First-principles data

A neutral vacant gallium site in a sheet of InGaSSe (36-site supercell) was studied in HSEsol (remark: doubtful), where its electron affinity equals 6.1 eV.

A manganese dopant on a cadmium site in zinc-blende CdTe (space group F-43m) (substituted fraction x = 1/16) was studied in GGA-PBEsol, where its length of lattice vector a equals 6.477 Å, its average distance from the impurity site to the 4 nearest atoms equals 2.687 Å and its relative change in volume per atom equals -0.892 %.

The (100) surface plane of InGaAlN3 (space group P21) (9.8 Å thick film) was studied in GGA-PBE (remark: doubtful: it includes the strain energy of another functional's geometry), where its surface energy σ equals 1.9 J/m2.

Within HSE06@PBE, the (010) surface plane of Ga3AlAs3Sb (space group Cm) (10.2 Å thick film) is found to have a calculated direct band gap of 1.510 eV.